DFT results

r2SCAN predicts that the Rh-Ir-Pt compound Rh₃Ir₃Pt (#148) has a field gradient Vzz (Pt) of 0.12 ×10²¹ V/m² and a field gradient's asymmetry (Pt) of 0.00.
r2SCAN predicts that YAu₆Si₂ (yttrium gold silicide) (#123) has a field gradient Vzz (Si) of 0.34 ×10²¹ V/m².
r2SCAN+U gives Mg₂CrWO₆ (magnesium chromium tungsten oxide) (#1) a rms displacement along one axis at 0 K (Mg) of 0.049 Å, a rms displacement along one axis at 0 K (Cr) of 0.035 Å, a rms displacement along one axis at 0 K (W) of 0.026 Å and a rms displacement along one axis at 0 K (O) of 0.052 Å.
r2SCAN+U shifted to the HSE06 gap gives CeOCl (P4/nmm) a theoretical onset above band gap of 0.59 eV and an efficiency of an ideal solar cell 0.5 μm thick by direct absorption of 0.4 %.
r2SCAN gives Ag₃NSeO₃ (#161) a rms displacement along one axis at 0 K (Ag) of 0.051 Å, a rms displacement along one axis at 0 K (N) of 0.060 Å, a rms displacement along one axis at 0 K (Se) of 0.039 Å and a rms displacement along one axis at 0 K (O) of 0.067 Å.
r2SCAN+SOC gives Na₂MnSn₂S₆ (sodium manganese tin sulfide) (#12) an orbital moments (spins along [0.76 1 0.14], Mn) of 0.005 μB and an orbital moments (spins along [1 −0.26 −0.84], Mn) of 0.004 μB.
r2SCAN+rVV10 gives the single-layer MoSSe (S side down)/palladium(110) interface a change of vacuum level on adding the sheet of -0.466 eV.
r2SCAN gives ordered Cd₀.₅Zn₀.₅O (#156) a hole polaron mass of 3.0 m_e.